Simulation summary

We ran r2SCAN with HSE06 band edges on the ScNiGa2–AlGaAs2(001) interface (remark: this method failed its lab check) and found that its electron barrier is 0.57 eV and its hole barrier is 1.17 eV. When ZnTiO3(0001) with a Ru(0001) overlayer is calculated with r2SCAN+rVV10 with HSE06 band edges, the electron barrier is 1.52 eV. When the YAg–ZnO(0001) interface is calculated with r2SCAN with HSE06 band edges (remark: this method failed its lab check), the electron barrier is -0.24 eV and the hole barrier is 2.74 eV. When the TiSe2(0001)/CaTe(100) interface is calculated with r2SCAN+rVV10 with HSE06 band edges (remark: this method failed a lab check: a barrier's change between two metals on one substrate), the electron barrier is 2.08 eV and the hole barrier is -0.05 eV.